First-principles data

Within PET-OMat-S (machine-learned potential), Si4GeSn3 (No. 3) is found to have a bulk modulus B_0 of 56 GPa.
NbAl5 (No. 182) was studied in DFT-LDA (remark: doubtful), where its electronic DOS in a window of about ±0.4 eV centered on the Fermi energy equals 0.507 states/eV per atom.
Within HSE03, SiGe7 (P3m1) is found to have a calculated E_g of 0.6 eV.
MnZnPBr (No. 160) was studied in DFT-LDA, where its magnetic moment equals 1.2 μB/atom.
Within r2SCAN meta-GGA, NiAuSn8 (No. 21) is found to have an electronic DOS in a window of about ±0.2 eV centered on the Fermi energy of 0.367 states/eV per atom.
Cd4Hg2S3Se3 (No. 156) was studied in DFT (PBEsol) (remark: doubtful: the gap is so narrow that the bands may be crossed or inverted), where its calculated E_g equals 0.0 eV.
Within DFT (PBEsol), Sr2HfTiO6 (No. 123) (remark: doubtful) is found to have a formation energy from the elements of -3.3 eV atom⁻¹.
Cr5NiTe6 (No. 164) was studied in DFT (PBE), where its magnetic moment equals 1.5 μB/atom.